DFT results

AuBaCdGe$_2$ (space group No. 119) was studied in PET-OMat-S (machine-learned potential), where its incompressibility equals 54 GPa.
BiLuO$_2$S (space group No. 156) was studied in PET-OMAD-S (machine-learned potential), where its atomic volume equals 17 Å³/atom.
rock-salt ThN (space group Fm-3m) was studied in TPSS, where its density of states within about 0.2 eV of the Fermi energy equals 0.476 states/eV per atom and its mean Fermi speed equals 7.286 10⁵ m/s.
Within HSE06, Br$_6$PbSnTl$_2$ (space group No. 146) is found to have a theoretical lowest direct bandgap of 2.732 eV.
InV$_3$ (space group No. 223) was studied in WC, where its density of states within about 0.2 eV of the Fermi energy equals 1.940 states/eV per atom.
N$_3$TaZr$_2$ (space group No. 12) was studied in r2SCAN, where its density of states within about 0.4 eV of the Fermi energy equals 0.358 states/eV per atom and its maximum zone-centre vibrational frequency of the computational cell equals 560.0 cm⁻¹.
Within MACE-MPA-0 (machine-learned potential), MoNi$_2$Ru (space group No. 25) (remark: without LO-TO splitting) is found to have a highest optical phonon frequency at Γ of 199 cm⁻¹.
AsGa$_5$PSb$_3$ (space group No. 160) (biaxially strained by +1.6% in the (10$\bar{1}$0) plane) was studied in r2SCAN0+SOC, where its atomic volume equals 26 Å³/atom.